- amorphous InGaZnO4, Ga atom (neighbours O at 1.86, 1.86, 1.89 and 2.19 Å; H at 1.74 Å; nearest metal Zn at 3.03 Å; 1.74 Å from the defect) at an O vacancy holding one H (charge 0; as H on metal; the missing O was bonded to 2 In and 1 Zn; nearest metals In at 2.0 Å, In at 2.0 Å, Zn at 2.2 Å, Ga at 2.9 Å and Ga at 3.0 Å): HSE06 on r2SCAN geometries (remark: a learned potential made the glass; it may ionize in a larger cell; this form is never the stable one in HSE06) net s spin on the atom (in its PAW sphere) 0.004 electrons, net p spin on the atom (in its PAW sphere) 0.010 electrons, net d spin on the atom (in its PAW sphere) 0.004 electrons